DFT results

At the HSE06 hybrid DFT level, a beryllium–oxygen defect pair (Be_Si–O_i) in 4H-carborundum (4H polytype, charge -1, spin 1/2, on the quasi-cubic site of Si, about Cs symmetry, nucleus: C with 3 Si at 1.85 to 1.87 Å and 1 Be at 1.92 Å, 3.06 Å from the atom with the most spin) shows an isotropic ¹³C hyperfine coupling a of 28.3 MHz, an axial ¹³C hyperfine coupling b (A∥ = a + 2b) of 2.86 MHz, a net spin on the atom (in its Voronoi cell) of 0.030 electrons, a net s spin on the atom (in its PAW sphere) of 0.004 electrons and a net p spin on the atom (in its PAW sphere) of 0.015 electrons. At the r²SCAN on HSE06 geometries level, a germanium–magnesium defect pair (Ge_C–Mg_C) in carbon [Fd-3m, No. 227] (charge +1, spin 1/2, about Cs symmetry, nucleus: C with 3 C at 1.51 to 1.53 Å and 1 Ge at 1.85 Å, 4.26 Å from the atom with the most spin) (remark: in a test radical the isotropic part was over 25% off the all-electron value) shows an isotropic ¹³C hyperfine coupling a of 23.9 MHz and an axial ¹³C hyperfine coupling b (A∥ = a + 2b) of 11.0 MHz.